Simulation summary

According to DFT (r2SCAN), Y₄AuHg [#123] (on the lattice of Y4AuZn) has a C33 of 77.28 GPa, a C44 of 37.94 GPa, a ν (Hill average) of 0.321, a longitudinal wave speed c_L in a polycrystal of 3.581 km s⁻¹, a transverse acoustic velocity v_T in polycrystalline form of 1.840 km s⁻¹ and a Debye temperature from elastic constants of 204.8 K.
At the DFT-PBEsol level, SrMoO₄ [#141] shows a C33 of 149.8 GPa, a C44 of 21.10 GPa, a ν (Hill average) of 0.350, a longitudinal wave speed c_L in a polycrystal of 4.805 km s⁻¹, a transverse acoustic velocity v_T in polycrystalline form of 2.307 km s⁻¹ and a Debye temperature from elastic constants of 302.8 K. Experimentally, SrMoO4 (I41/a) has a Poisson's ratio of 0.3, a longitudinal speed of sound of 5.106 km/s (298 K, Hill average from single-crystal elastic constants, ultrasonic pulse) and a transverse speed of sound of 2.712 km/s (Hill average from single-crystal elastic constants, ultrasonic pulse). Experimentally, SrMoO4 (scheelite, I41/a) has a Debye temperature of 252 K (from elastic constants).
At the DFT-PBEsol level, BaIn₂SnO₆ [#148] (on the lattice of SrIn2SnO6) shows a C33 of 154.4 GPa, a C44 of 34.97 GPa, a ν (Hill average) of 0.324, a longitudinal wave speed c_L in a polycrystal of 5.503 km s⁻¹, a transverse acoustic velocity v_T in polycrystalline form of 2.807 km s⁻¹ and a Debye temperature from elastic constants of 375.1 K.
At the DFT (r2SCAN) level, LaTaO₄ [#141] shows a C33 of 250.3 GPa, a C44 of 33.08 GPa, a ν (Hill average) of 0.359, a longitudinal wave speed c_L in a polycrystal of 5.137 km s⁻¹, a transverse acoustic velocity v_T in polycrystalline form of 2.411 km s⁻¹ and a Debye temperature from elastic constants of 317.0 K.
According to DFT-PBEsol, Sc₄GaC₂Bi [#187] has a C33 of 172.3 GPa, a C44 of 49.13 GPa, a ν (Hill average) of 0.240, a longitudinal wave speed c_L in a polycrystal of 5.547 km s⁻¹, a transverse acoustic velocity v_T in polycrystalline form of 3.243 km s⁻¹ and a Debye temperature from elastic constants of 412.0 K.
According to HSE12, NbRuCo [#194] has a C33 of 483.1 GPa, a C44 of 109.4 GPa, a ν (Hill average) of 0.295, a longitudinal wave speed c_L in a polycrystal of 6.660 km s⁻¹, a transverse acoustic velocity v_T in polycrystalline form of 3.592 km s⁻¹ and a Debye temperature from elastic constants of 503.7 K.
According to rVV10, Sn4SSe6Te [P3m1] has a C33 of 32.25 GPa, a C44 of 8.07 GPa and a ν (Hill average) of 0.315.
According to DFT (r2SCAN), Mg₂LuTaO₆ [#146] has a C33 of 254.4 GPa, a C44 of 90.63 GPa, a ν (Hill average) of 0.268, a longitudinal wave speed c_L in a polycrystal of 6.221 km s⁻¹, a transverse acoustic velocity v_T in polycrystalline form of 3.504 km s⁻¹ and a Debye temperature from elastic constants of 515.0 K.
According to DFT-PBEsol, RbLiZnS₂ [#119] has a C33 of 51.87 GPa, a C44 of 15.36 GPa, a ν (Hill average) of 0.238, a longitudinal wave speed c_L in a polycrystal of 4.189 km s⁻¹, a transverse acoustic velocity v_T in polycrystalline form of 2.455 km s⁻¹ and a Debye temperature from elastic constants of 294.0 K.
According to DFT-PBEsol, CuScS₂ [#122] has a C33 of 97.86 GPa, a C44 of 14.72 GPa, a ν (Hill average) of 0.431, a longitudinal wave speed c_L in a polycrystal of 5.151 km s⁻¹, a transverse acoustic velocity v_T in polycrystalline form of 1.799 km s⁻¹ and a Debye temperature from elastic constants of 223.2 K.
According to hybrid DFT (HSE06), Y₂RePt₃Si₄ [#115] has a C33 of 258.6 GPa, a C44 of 68.32 GPa, a ν (Hill average) of 0.316, a longitudinal wave speed c_L in a polycrystal of 5.151 km s⁻¹, a transverse acoustic velocity v_T in polycrystalline form of 2.672 km s⁻¹ and a Debye temperature from elastic constants of 346.4 K.
At the r2SCAN+D3(BJ) level, Mg₂Ga₂S₂Se₃ [#164] (remark: doubtful) shows a C33 of 45.59 GPa.